Computed values

1. Ti2W2Au2C3 (P-3m1, no. 164): r²SCAN V/N 12.5 Å³/atom
2. ScZr2N3 (P63mc): r²SCAN V/N 11.8 Å³/atom
3. NaNb8O14 (Pbam, no. 55): r²SCAN V/N 12.2 Å³/atom
4. AcCu3 (R-3m, no. 166): r²SCAN+rVV10 V/N 19.6 Å³/atom
5. Nb6O (C2/m, no. 12): r²SCAN V/N 16.4 Å³/atom
6. TaW2C3 (P-62m, no. 189): r²SCAN V/N 10.8 Å³/atom
7. Sc2NCl2 (R-3m, no. 166): r²SCAN+rVV10 V/N 17.0 Å³/atom
8. Ga(SO4)F (C2/c): r²SCAN+rVV10 V/N 11.4 Å³/atom